Calculated properties

Crystal  Theory  Work of separation [J/m²]  Shortest distance across [Å]  Interface dipole [eV]
Pm-3m SrMnO3(100) on Pm-3m SrTiO3(100)  r2SCAN+rVV10  3.38  1.85  3.30